{"compound": "adsorbed CH₂C(CH)NH on θ-CuAl₂(101) with mixed Al/Cu termination", "method": "optB88-vdW//rev-vdW-DF2", "remark": "the same calculation in rev-vdW-DF2 missed its lab check; a pose that displaces a surface atom is lower", "formation energy relative to CH₄(g), NH₃(g) and H₂(g) [eV]": 3.25}